RPBE run on Sb substituting for Si at the coincidence interface of B20 CoSi(001) with Ta-terminated WC-type TaN(0001), area per solute 1.54 nm², supercell with 8:21 surface cells, rotation angle 0°, in-plane strains in TaN of -0.5% and -1.5% (remark: not checked against measurements; an idealized interface, with no sites tried inside the TaN; the interface was relaxed in a higher electronic state) finished: solute binding energy at the most stable site relative to a substitutional site in bulk CoSi, negative if bound = -1.15 eV
r²SCAN run on Al on the Si site at the coincidence interface between B20 CoSi(001) and O-terminated α-quartz SiO2(0001), on the most loosely packed Si site, 1.54 nm²/solute, 8:7 matched surface cells, rotated 0°, SiO2 strained by 2.9%/1.8% (remark: not checked against measurements; an idealized interface, with no sites tried inside the SiO2; the partner has distorted; the host has moments that may be an artifact; the interface was relaxed in a higher electronic state) finished: segregation energy E_seg (zero: solute substituting in bulk CoSi, negative: bound) = -0.16 eV
RPBE+D4 run on S substituting for Co at the coincidence interface of B20 CoSi(001) with two sheets of graphene, interfacial area of 0.77 nm² per solute, 4:15 surface-cell matching, rotated 15°, strains of 0.8% and -3% applied to the graphene (remark: not checked against measurements; an idealized interface, with no sites tried inside the graphene; the interface was relaxed in a higher electronic state; the solute relaxes over 1 Å off that site) finished: solute binding energy at the most stable site relative to a substitutional site in bulk CoSi, negative if bound = -4.29 eV